Calculated properties

formula  symmetry  theory  remark  formation energy [eV/atom]
RbGeI$_3$  P2$_1$/m, #11  PBEsol  -  -1.12
GePbCSn  P3m1, #156  LDA  doubtful: it includes the strain energy of another functional's geometry  0.68
V$_3$NiP$_2$  Pm, #6  PBE  -  -0.78
Bi2TeSe  P3m1  PBE+D3(BJ)  -  -0.27